DFT results

Compound  Case  Functional  Remark  Ground-state intrinsic atomic orbital charge q_IAO of Hf [e]
a-HfO2/a-Al2O3 stack  Hf atom (bonded to 1 H at 1.98 Å and 5 O at 2.00 to 2.16 Å; bonded to the added H; 0.9 Å into the amorphous HfO2 from the interface) at interstitial H (charge -1; 2.3 Å into the amorphous HfO2 from the interface) in a stack  DFT-HSE06  one small model of the interface  1.52
amorphous HfO2 on amorphous SiO2  Hf atom (bonded to 6 O at 1.94 to 2.23 Å; 4.2 Å from the defect's centre; 1.1 Å into the amorphous HfO2 from the interface) at interstitial O (charge -2; 1.4 Å into the amorphous SiO2 from the interface) in a stack  DFT-HSE06  one small model of the interface; includes a wider rearrangement of the stack; a lower structure may be missing  1.58
HfO2/SiO2 on Si0.75Ge0.25(001) strained to Si  Hf atom (bonded to 7 O at 2.07 to 2.30 Å; 4.0 Å into the amorphous HfO2 from the SiO2/HfO2 interface nearest the channel's upper face) in a stack  DFT-HSE06  one small model of the interface; the alloy is an ordered stand-in  1.55